Simulation summary

amorphous 2:1:2 indium-gallium-zinc oxide, In atom (bonded to 5 O at 2.11 to 2.26 Å), quenched structure 5, no defects / r2SCAN with semicore states (remark: such values missed their lab check, which had only other elements; a learned potential made the glass) / ¹¹⁵In C_Q: 268 MHz
amorphous In-Ga-O with In:Ga = 2:1, In atom (bonded to 5 O; 3.74 Å from the defect) at an O vacancy holding one H (charge +1; as H on metal; the missing O was bonded to 2 In and 2 Ga; nearest metals Ga at 1.8 Å, In at 2.2 Å, Ga at 2.3 Å, In at 2.4 Å and Ga at 3.4 Å) / HSE06 on r2SCAN geometries (remark: such values missed their lab check, which had only other elements; a learned potential made the glass; the structure isn't a minimum in HSE06) / ¹¹⁵In C_Q: 146 MHz
amorphous In-Ga-Zn oxide (In:Ga:Zn = 2:1:3), In atom (bonded to 6 O; 3.39 Å from the defect) at an O vacancy (charge +2; the missing O was bonded to 2 In and 2 Zn; nearest metals Zn at 1.8 Å, In at 2.6 Å, Zn at 2.6 Å, In at 2.7 Å and In at 3.4 Å) / HSE06 on r2SCAN geometries (remark: such values missed their lab check, which had only other elements; a learned potential made the glass; includes a lasting rearrangement of the glass) / ¹¹⁵In C_Q: -116 MHz
amorphous 10:1:1 indium-gallium-zinc oxide, In atom (with a share of the trapped electrons; neighbours O at 2.19, 2.23, 2.27 and 2.29 Å; nearest metal In at 3.10 Å; 3.23 Å from the defect) at interstitial H (charge -1; as a hydroxyl; nearest metals In at 2.7 Å, In at 2.8 Å, Zn at 2.9 Å, In at 3.2 Å and In at 3.3 Å) / LAK on r2SCAN geometries (remark: such values missed their lab check, which had only other elements; a learned potential made the glass; it may ionize in a larger cell; metals trap two of the electrons, and in HSE06 such forms are almost never as stable as charge +1) / ¹¹⁵In C_Q: 271 MHz / η (EFG): 0.69
amorphous In-Zn-O with In:Zn = 1:3, In atom (bonded to 5 O at 2.10 to 2.24 Å), quenched structure 6, no defects / LAK on r2SCAN geometries (remark: such values missed their lab check, which had only other elements; a learned potential made the glass) / ¹¹⁵In C_Q: 91 MHz
amorphous In-Zn oxide (In:Zn = 5:1), In atom (bonded to 5 O; 2.70 Å from the defect) at an O vacancy (charge +2; the missing O was bonded to 4 In; nearest metals In at 2.3 Å, In at 2.7 Å, In at 2.7 Å, In at 2.9 Å and In at 3.5 Å) / HSE06 on r2SCAN geometries (remark: such values missed their lab check, which had only other elements; a learned potential made the glass; includes a lasting rearrangement of the glass) / ¹¹⁵In C_Q: 438 MHz
amorphous 3:1:1 indium-gallium-zinc oxide, In atom (bonded to 5 O; 2.71 Å from the defect) at interstitial H (charge +1; as a hydroxyl; nearest metals In at 2.3 Å, In at 2.6 Å, In at 2.7 Å, In at 2.9 Å and In at 3.3 Å) / HSE06 on r2SCAN geometries (remark: such values missed their lab check, which had only other elements; a learned potential made the glass; includes a lasting rearrangement of the glass) / ¹¹⁵In C_Q: -241 MHz
amorphous 3:1:2 indium-gallium-zinc oxide, In atom (bonded to 5 O; 3.41 Å from the defect) at an O vacancy (charge +2; the missing O was bonded to 1 In, 1 Ga and 1 Zn; nearest metals Zn at 1.8 Å, Ga at 2.0 Å, In at 2.6 Å, In at 3.3 Å and In at 3.4 Å) / LAK on r2SCAN geometries (remark: such values missed their lab check, which had only other elements; a learned potential made the glass; the structure isn't a minimum in HSE06) / ¹¹⁵In C_Q: -161 MHz
amorphous In-Zn oxide (In:Zn = 2:1), In atom (bonded to 6 O; 3.75 Å from the defect) at an O vacancy holding one H (charge +1; as H on metal; the missing O was bonded to 2 In and 1 Zn; nearest metals Zn at 1.8 Å, In at 2.1 Å, In at 2.6 Å, In at 3.7 Å and Zn at 3.8 Å) / r²SCAN (remark: such values missed their lab check, which had only other elements; a learned potential made the glass; includes a lasting rearrangement of the glass; the sign means little, as η is near 1) / ¹¹⁵In C_Q: 307 MHz / η (EFG): 0.95
amorphous 4:1:1 indium-gallium-zinc oxide, In atom (bonded to 5 O; 3.62 Å from the defect) at interstitial H (charge +1; as a hydroxyl; nearest metals Zn at 2.3 Å, Ga at 2.5 Å, In at 2.6 Å, In at 3.4 Å and In at 3.4 Å) / r²SCAN (remark: such values missed their lab check, which had only other elements; a learned potential made the glass; includes a lasting rearrangement of the glass) / ¹¹⁵In C_Q: -264 MHz / η (EFG): 0.51
amorphous 3:2:1 indium-gallium-zinc oxide, In atom (bonded to 6 O at 2.11 to 2.23 Å), quenched structure 5, no defects / LAK on r2SCAN geometries (remark: such values missed their lab check, which had only other elements; a learned potential made the glass; the sign means little, as η is near 1) / ¹¹⁵In C_Q: 57 MHz
amorphous In-Zn oxide (In:Zn = 1:1), In atom (bonded to 5 O; 3.36 Å from the defect) at an O vacancy holding one H (charge -1; as H on metal; the missing O was bonded to 1 In and 2 Zn; nearest metals Zn at 1.8 Å, In at 2.4 Å, Zn at 2.4 Å, In at 3.4 Å and Zn at 3.7 Å) / LAK on r2SCAN geometries (remark: such values missed their lab check, which had only other elements; a learned potential made the glass; it may ionize in a larger cell; metals trap two of the electrons, and in HSE06 such forms are almost never as stable as charge +1) / ¹¹⁵In C_Q: 114 MHz
amorphous In-Zn-O with In:Zn = 1:5, In atom (bonded to 5 O; 3.94 Å from the defect) at interstitial H (charge -1; as H on metal; nearest metals Zn at 1.6 Å, Zn at 1.8 Å, Zn at 2.2 Å, Zn at 3.3 Å and Zn at 3.3 Å) / LAK on r2SCAN geometries (remark: such values missed their lab check, which had only other elements; a learned potential made the glass; usually not the lowest form at this charge; includes a lasting rearrangement of the glass) / ¹¹⁵In C_Q: 327 MHz
amorphous 5:1:3 indium-gallium-zinc oxide, In atom (bonded to 5 O; 3.33 Å from the defect) at an O vacancy holding one H (charge +1; as H on metal; the missing O was bonded to 2 In and 2 Zn; nearest metals In at 1.9 Å, Zn at 2.0 Å, Zn at 2.4 Å, In at 2.6 Å and Ga at 3.5 Å) / r²SCAN (remark: such values missed their lab check, which had only other elements; a learned potential made the glass) / ¹¹⁵In C_Q: -166 MHz / η (EFG): 0.76
amorphous In-Zn-O with In:Zn = 1:2, In atom (bonded to 4 O; 2.63 Å from the defect) at interstitial H (charge -1; as a hydroxyl; nearest metals Zn at 2.4 Å, Zn at 2.4 Å, In at 2.6 Å, In at 2.7 Å and Zn at 2.7 Å) / LAK on r2SCAN geometries (remark: such values missed their lab check, which had only other elements; a learned potential made the glass; it may ionize in a larger cell; metals trap two of the electrons, and in HSE06 such forms are almost never as stable as charge +1; includes a lasting rearrangement of the glass) / ¹¹⁵In C_Q: 284 MHz
non-crystalline InGaZnO₄ formed by cooling at 3 kelvin per picosecond, In atom (neighbours O at 2.04, 2.08, 2.10 and 2.12 Å; nearest metal Zn at 3.16 Å; 3.95 Å from the defect) at an O vacancy (charge +2; the missing O was bonded to 3 Ga; nearest metals Ga at 1.6 Å, Ga at 2.1 Å, Ga at 2.7 Å, Ga at 2.7 Å and In at 3.2 Å) / LAK on r2SCAN geometries (remark: such values missed their lab check, which had only other elements; a learned potential made the glass; includes a lasting rearrangement of the glass) / ¹¹⁵In C_Q: -212 MHz / η (EFG): 0.40
amorphous In-Ga-O with In:Ga = 1:2, In atom (bonded to 6 O; 2.66 Å from the defect) at interstitial H (charge -1; as a hydroxyl; nearest metals Ga at 2.5 Å, In at 2.7 Å, Ga at 3.1 Å, In at 3.2 Å and Ga at 3.2 Å) / HSE06 on r2SCAN geometries (remark: such values missed their lab check, which had only other elements; a learned potential made the glass; the structure isn't a minimum in HSE06; metals trap two of the electrons, and in HSE06 such forms are almost never as stable as charge +1; includes a lasting rearrangement of the glass) / ¹¹⁵In C_Q: -206 MHz
amorphous In-Ga-O with In:Ga = 1:5, In atom (bonded to 4 O; 3.21 Å from the defect) at interstitial H (charge +1; as a hydroxyl; nearest metals Ga at 2.3 Å, Ga at 2.5 Å, Ga at 2.7 Å, In at 2.9 Å and In at 3.1 Å) / LAK on r2SCAN geometries (remark: such values missed their lab check, which had only other elements; a learned potential made the glass) / ¹¹⁵In C_Q: -358 MHz
amorphous 5:1:6 indium-gallium-zinc oxide, In atom (bonded to 5 O; 3.03 Å from the defect) at interstitial H (charge +1; as a hydroxyl; nearest metals In at 2.6 Å, In at 2.6 Å, Zn at 2.7 Å, Zn at 2.7 Å and In at 3.0 Å) / r²SCAN (remark: such values missed their lab check, which had only other elements; a learned potential made the glass) / ¹¹⁵In C_Q: 312 MHz / η (EFG): 0.27
amorphous form of In₂O₃, In atom (bonded to 5 O at 2.07 to 2.37 Å), quenched structure 5, no defects / r2SCAN with semicore states (remark: such values missed their lab check, which had only other elements; a learned potential made the glass) / ¹¹⁵In C_Q: -219 MHz
amorphous 2:3:1 indium-gallium-zinc oxide, In atom (bonded to 5 O; 2.68 Å from the defect) at interstitial H (charge -1; as a hydroxyl; nearest metals In at 2.6 Å, In at 2.7 Å, In at 2.7 Å, In at 2.8 Å and In at 2.9 Å) / r²SCAN (remark: such values missed their lab check, which had only other elements; a learned potential made the glass; it may ionize in a larger cell; metals trap two of the electrons, and in HSE06 such forms are almost never as stable as charge +1; includes a lasting rearrangement of the glass) / ¹¹⁵In C_Q: -175 MHz / η (EFG): 0.76